{"formula": "a bilayer of BiTeBr (Te-Bi-Br from the bottom) on BiTeBr (Br-Bi-Te from the bottom) with its upper layer shifted 7/12 of the cell's long diagonal from AcB BaC stacking", "case": "sites lettered from the bottom, anions in capitals, AcB CbA is at 1/3", "xc": "r2SCAN+rVV10", "remark": "not checked against measurements", "energy relative to AcB CbA stacking [meV per unit cell]": 3.45, "interlayer spacing between the facing atomic planes [Å]": 3.345}